{"formula": "the reaction Al(N(CH3)2)(acac)* → Al(acac)* + N(CH3)2* on Al/Cu-terminated θ-CuAl2(101)", "case": "acac: acetylacetonate", "xc": "rev-vdW-DF2", "remark": "this method missed its lab check", "activation energy from the adsorbed reactant [eV]": 0.95}
{"formula": "beta-gallium(III) oxide", "sg": "C2/m, #12", "case": "Be_Ga-Li_Ga pair, in its lowest form at each charge", "xc": "HSE", "remark": "the supercell may bias an open shell's anisotropy; not checked against measurements", "strain derivative of the formation energy in charge state 0 under tensile biaxial strain in the (001) plane [meV/%]": -165, "strain coefficient of the formation energy for uniaxial stress along [100], tension positive, charge state q = 0 [meV/%]": -142}
{"formula": "(110)-oriented Si slab with one Si-H bond per top atom, to which 1.6 HF per nm² is then added", "case": "recoil ejection of H from the surface, kick along the outward normal to the H atom, which has 1 H-Si bond to the surface and lies 0.71 Å below the highest atom, 1.25 nm² cell at 0 K, one trajectory after a recoil of 4.434 eV", "xc": "r2SCAN molecular dynamics", "sphere-integrated magnetic moment on the H after 1.88 fs [μ_B]": 0.00, "sphere-integrated magnetic moment on the H after 3.95 fs [μ_B]": 0.00, "sphere-integrated magnetic moment on the H after 6.54 fs [μ_B]": 0.00, "sphere-integrated magnetic moment on the H after 10.15 fs [μ_B]": 0.31, "sphere-integrated magnetic moment on the H after 14.98 fs [μ_B]": 0.35, "sphere-integrated magnetic moment on the H after 22.2 fs [μ_B]": 0.37}
{"formula": "ferroelectric orthorhombic hafnia", "case": "Ti_Hf-H_i pair, charge 0, C1 symmetry, local vibrational mode: the 2nd highest of 3, a bend or wag of H across its bond to O", "xc": "r²SCAN", "kinetic energy distribution (KED) fraction for the H atom in the defect": 0.92, "squared amplitude of the normalised mass-weighted eigenvector on one O atom at a distance of 0.97 Å from the defect H": 0.02}
{"formula": "Si2ON2", "sg": "Cmc21", "case": "B on O's site", "xc": "r²SCAN", "Bader charge of the B atom in charge state -3 [e]": -2.78}
{"formula": "interstitial oxygen near the interface between amorphous HfO2 and the underlying amorphous SiO2", "case": "4.0 Å into the amorphous SiO2 from interface 1, bonded to 2 O at charge +2, bonded to 3 Hf at charge -2", "xc": "TASK", "remark": "one site in one model; one charge is only metastable; its depth differs with its charge; the same calculation in HSE06 missed its lab check", "(+2/+1) charge transition level above the VBM of amorphous HfO2 [eV]": -0.04}
{"formula": "Ca grain-boundary diffusion in fcc Rh along the Σ5 (210)[001] symmetric tilt boundary", "xc": "r²SCAN", "remark": "this method missed its lab check", "E_m of the substitutional Ca–Rh vacancy pair along [001] [eV]": 2.80, "E_m of the substitutional Ca–Rh vacancy pair along [1-20] [eV]": 3.22}
{"formula": "gas-phase silylation TS for MoO2F2 + Si2Cl6 → MoO2(SiCl3)F + SiCl3F", "case": "singlet path", "xc": "ωB97X-D3(BJ)", "length of the developing silicon–fluorine bond [Å]": 1.75, "Mayer bond order of the developing silicon–fluorine bond": 0.77}
{"formula": "an extra Co atom in amorphous Nb2O5", "case": "charge +2, Fermi level at mid-gap, mean over cells' lowest sites", "xc": "HSE06 on r2SCAN geometries", "remark": "not checked against measurements; a learned potential made the glass", "formation energy with μ_Co set to the energy of an isolated Co atom [eV]": -6.31}
{"formula": "gaseous (CF3)2CO", "case": "name: hexafluoroacetone", "xc": "binary-encounter-Bethe (BEB) theory on G0W0 levels//ωB97X-D3(BJ)", "remark": "not checked against measurements", "electron energy E_max at peak ionization cross section [eV]": 118}
{"formula": "adsorbate-free W(110)", "case": "C atom (in C8H21N2Si; bonded to 2 H, N and C; C-N 1.46 Å, C-C 1.52 Å; one of 2 alike) of reacted SiH2(NEt2)2 (split into C8H21N2Si (on W) and H (on W)), coverage 0.67 per nm²", "xc": "RPBE ΔSCF on r2SCAN+rVV10 geometries", "remark": "its lab check passed, but had no case like this; other products may be lower; the hole is probably overscreened in this small cell; a charge-transfer final state, so the main line may lie higher", "C 1s binding energy (referenced to the Fermi level, calibrated to one measured line) [eV]": 286.01}
{"formula": "acetic acid adsorbed on AlN(10-10), with one OH on each top Al and one H on each top N", "case": "coverage 1.08 per nm², intact", "xc": "r2SCAN+rVV10", "remark": "not checked against measurements; the surface is metastable, as it has a lower form", "energy of adsorption, negative when adsorption is favorable [eV]": -0.90}
{"formula": "sapphire (aluminum oxide)", "case": "Hf_Al-La_Al pair, in its lowest form at each charge", "xc": "DD-r2SCAN", "remark": "the supercell may bias an open shell's anisotropy; not checked against measurements", "linear strain dependence of the formation energy under in-plane biaxial tension on (001), defect charge -1, Fermi level pinned at the valence band edge [meV/%]": -1094, "strain derivative of the defect formation energy for uniaxial stress along [100] (tensile strain positive), charge state -1, E_F at the VBM, minimum over defect orientations [meV/%]": -431, "max ∂E_form/∂ε for [100] uniaxial stress, tension positive, maximum taken over orientations, charge state q = -1, ε_F = VBM [meV/%]": -363}
{"formula": "adsorbate-free TiC(100)", "case": "ordered monolayer of the carboxylic acid C5H10O2 (R-COOH → RCOO* + ½ H2, R = butyl), 3.57 molecules per nm², 1 per cell", "xc": "optB88-vdW on rev-vdW-DF2 geometries", "remark": "not checked against measurements; noisy by about 0.05 eV", "work function Φ of the uncoated substrate [eV]": 4.70}
{"formula": "polar orthorhombic (Pca21) Hf0.5Zr0.5O2 with Mg on 6.25% of the cation sites and W on 6.25% of the cation sites", "case": "stress-free, one quasi-random Hf14Zr14Mg2W2O64 cell, uniform polarization reversal through the tetragonal structure", "xc": "r²SCAN", "remark": "the same calculation in r2SCAN+rVV10 missed its lab check; the tetragonal structure is distorted; real films switch at far lower fields", "ideal coercive field from the steepest point of the switching energy profile, forward [MV/cm]": 10.1, "E_c,int from the path's maximum slope, backward direction [MV/cm]": 10.1}
{"formula": "amorphous InGaZnO4", "case": "O atom (neighbours Ga at 1.92 Å (which has 5 O), In at 2.18 Å (4 O), In at 2.35 Å (6 O), In at 2.36 Å (6 O); 4.12 Å from the defect) at an O vacancy with one H 2.5 Å away (charge 0; as H on metal; the missing O was bonded to 2 In and 2 Zn; the metals nearest to the vacant site are In at 2.3 Å, Zn at 2.4 Å, Zn at 2.4 Å, In at 2.8 Å and Zn at 2.9 Å)", "xc": "LAK on r2SCAN geometries", "remark": "not checked against measurements; a learned potential made the glass; it may ionize in a larger cell; this form is never the stable one in HSE06", "Fermi contact coupling A_iso of ¹⁷O [MHz]": -127, "¹⁷O hyperfine principal value (smallest in magnitude) [MHz]": -117, "principal ¹⁷O HFCC (middle in magnitude) [MHz]": -118, "¹⁷O hyperfine tensor eigenvalue of greatest magnitude [MHz]": -145}
{"formula": "baddeleyite (zirconium dioxide)", "case": "Ga_Zr-Ge_Zr pair, charge 0, spin 1/2, about C1 symmetry, nucleus: Ga with 4 O at 1.89 to 1.94 Å, part of the defect, 2.46 Å from the atom with the most spin", "xc": "HSE", "remark": "a lower, rearranged state exists", "⁶⁹Ga quadrupole coupling constant [MHz]": 32.3, "asymmetry parameter η": 0.39, "Voronoi spin population of the atom [electrons]": -0.010, "spin-up minus spin-down s occupation in the atom's PAW sphere [electrons]": -0.004, "l = 1 component of the spin population in the atom's PAW sphere [electrons]": -0.007, "atomic d spin population ρ_d (PAW sphere) [electrons]": -0.001}
{"formula": "Ni_i in amorphous Nb2O5", "case": "charge +3, Fermi level at mid-gap, mean over cells' lowest sites", "xc": "HSE06 on r2SCAN geometries", "remark": "not checked against measurements; a learned potential made the glass", "formation energy with μ_Ni set to the energy of an isolated Ni atom [eV]": -5.14}
{"formula": "near-interface Ge dangling bond with two Si and one Ge back-bonds at SiO2 on strain-relaxed Si0.25Ge0.75(001)", "case": "0.9 Å into the Si0.25Ge0.75 from interface 1, total charge 0, reaction: Ge-H + H2O → Ge-OH + H2", "xc": "r2SCAN+rVV10", "remark": "one path at one site in one model; an end point may not be fully relaxed; the reactants have a lower arrangement; not checked against measurements", "E_TS − E_IS [eV]": 1.78}
{"formula": "SiH3I adsorbed on the ScSi (010) face terminated by scandium and silicon (c axis shortest, b axis longest)", "xc": "RPBE//rev-vdW-DF2", "remark": "the same calculation in rev-vdW-DF2 missed its lab check; a pose with a barely broken bond is lower; some starts fell apart, so it may be short-lived", "E_ad (negative = bound) [eV]": -1.01, "formation energy taking SiH4(g), HI(g) and H2(g) as reference states [eV]": -1.62}
{"formula": "one N atom on free-standing monolayer 1H-MoS2 with O in place of one S of the upper face", "xc": "rev-vdW-DF2 on r2SCAN+rVV10 geometries", "remark": "r2SCAN+rVV10 missed the one such barrier measured; partly strain, at r2SCAN+rVV10's lattice constant", "energy of the penetration transition state with respect to the isolated atom [eV]": -0.06, "permeation transition-state energy relative to ½ N2 [eV]": 5.05, "energy relative to an adatom on the pristine sheet, at the transition state for passing through [eV]": 1.38}
{"formula": "alpha-quartz SiO2", "sg": "P3221", "case": "F on O's site next to Sn on Si's site, net spin 0 μB at charge +1 and 1 μB at charge 0, in a metastable form at charge +1", "xc": "DD-r2SCAN", "remark": "it has rearranged away from the named sites", "configuration-coordinate difference ΔQ between the q = +1 and q = 0 equilibrium geometries [amu^½ Å]": 9.27, "maximum displacement of any atom between the q = +1 and q = 0 geometries [Å]": 0.72}
{"formula": "TaN(001)/a-SiO2/TaN(001) MIM structure with 4.0 added oxygen atoms per nm²", "case": "O atom (bonded to 1 Si at 1.66 Å and 1 Ta at 1.92 Å with an angle of 141°; 2.7 Å from the defect's centre; 2.2 Å into the amorphous SiO2 from the electrode's outer plane) at interstitial N (2.0 Å into the amorphous SiO2 from the electrode's outer plane) in a stack", "xc": "r2SCAN ΔSCF", "remark": "atoms' shifts narrowly missed their lab check; one small model of the interface; atoms move off their sites; the shift's zero is unsure by a few tenths of an eV", "shift in the oxygen 1s core-electron binding energy from its mean between 3 and 5.5 Å from the metal in defect-free amorphous SiO2 [eV]": -1.91}
{"formula": "adsorbate-free Mo(110)", "case": "N atom (in C10H24N3W; bonded to 2 C and W) of reacted W(NtBu)2(NMe2)2 (split into C10H24N3W (on Mo) and C2H6N (on Mo)), coverage 0.65 per nm²", "xc": "PBEsol ΔSCF on r2SCAN+rVV10 geometries", "remark": "its lab check passed, but had no case like this; other products may be lower", "N 1s binding energy (referenced to the Fermi level, calibrated to one measured line) [eV]": 398.63}
{"formula": "hexagonal lanthana", "sg": "P-3m1, #164", "case": "Si_La-O_i pair, charge +2, spin 1/2, about Cs symmetry, nucleus: La with 7 O at 2.31 to 2.73 Å, 3.3 Å from the atom with the most spin, mean of 2 alike", "xc": "HSE", "remark": "the isotropic part lacks core polarization", "smallest-magnitude principal value of the HFC tensor A(¹³⁹La) [MHz]": -3.01, "intermediate-magnitude principal value of the ¹³⁹La hyperfine tensor [MHz]": -3.51, "principal ¹³⁹La hyperfine coupling of largest magnitude [MHz]": 6.91}
{"formula": "amorphous In-Zn oxide (In:Zn = 5:1)", "case": "O atom (bonded to 3 In and 1 Zn; 3.86 Å from the defect) at an O vacancy (charge +2; the missing O was bonded to 4 In; nearest metals In at 2.3 Å, In at 2.7 Å, In at 2.7 Å, In at 2.8 Å and In at 3.4 Å)", "xc": "r²SCAN", "remark": "not checked against measurements; a learned potential made the glass; without the cell's charged background, about 0.2 eV higher per unit of positive charge; with the core hole its sign may differ", "O 1s binding energy shift in the initial-state approximation, relative to the O mean in the pristine film [eV]": -0.19, "O 1s binding energy shift in the initial-state approximation, relative to the same atom without the defect [eV]": -0.23}
{"formula": "GaN (gallium nitride)", "case": "Be_Ga-Mg_Ga pair, net spin 1 μB at charge +1 and 0 μB at charge 0", "xc": "DD-r2SCAN", "remark": "one charge is never the lowest (negative U); the spin is unsure; such barriers missed their lab check, and real ones can be far lower", "classical activation energy for electron capture at charge +1, from the CC diagram [eV]": 0.96}
{"formula": "vacuum-separated Hf0.5Zr0.5O2 (101) slab containing 6 cation planes and constructed from the tetragonal structure (space group P42/nmc)", "case": "indexed on a 3.6 × 3.6 × 5.2 Å cell, Hf and Zr in alternate planes, with 2 H2O taken up on each face, doped with 2 Y for Hf and 1 O vacancy per 45 Å² cell, dopants in the second cation layer at the face with the higher vacuum level before doping", "xc": "r2SCAN+rVV10", "remark": "not checked against measurements", "dopant solution energy (bixbyite Y2O3 consumed, monoclinic HfO2 formed) [eV per Y]": -0.354}
{"formula": "amorphous In-Ga oxide (In:Ga = 2:1)", "case": "O atom (bonded to 1 In and 2 Ga at 1.87 to 2.29 Å), defect-free, quenched sample 8", "xc": "r²SCAN", "remark": "such values missed their lab check; a learned potential made the glass", "¹⁷O NMR quadrupolar coupling parameter C_Q [MHz]": 2.37, "electric field gradient asymmetry parameter": 0.41}
{"formula": "substitutional Mn on Si sites at the (131) twin boundary of C54-TiSi2", "case": "one solute atom per 0.73 nm², with a the shortest axis and c the longest", "xc": "GGA-PBEsol", "remark": "not checked against measurements", "Rice-Wang embrittlement energy per solute atom, signed negative for embrittlers and positive for cohesion enhancers, solute at its lowest-energy site on either fracture surface [eV]": -0.01}
{"formula": "solid Lu(C11H24N3)(C5H5)2 (C11H24N3 has SMILES CC(C)[N-]C(=NC(C)(C)C)NC(C)C)", "case": "molecular crystal, space group Pbca, 8 formula units per primitive cell, hypothetical packing copied from the Yb analogue", "xc": "r2SCAN-D4//rev-vdW-DF2", "remark": "the same calculation in rev-vdW-DF2 missed its lab check on differences between like compounds", "static sublimation energy without vibrational contributions [kJ/mol]": 120.1, "heat of sublimation at 298 K (approximated as static energy − 2RT) [kJ/mol]": 115.2, "D4 term of the sublimation energy excluding zero-point and thermal effects [kJ/mol]": 79.3}
{"formula": "SiO2-on-Si(001) system compressed by 1.5% along both in-plane axes", "case": "Si atom (bonded to 4 Si at 2.34 to 2.58 Å; 2.1 Å from the defect's centre; 6.3 Å into the Si from the interface) at a Si vacancy (charge -1; spin moment 1 μB; 7.7 Å into the Si from the interface) in a stack", "xc": "HSE", "remark": "one small model of the interface", "ground-state intrinsic atomic orbital (IAO) charge on the silicon atom [e]": -0.11}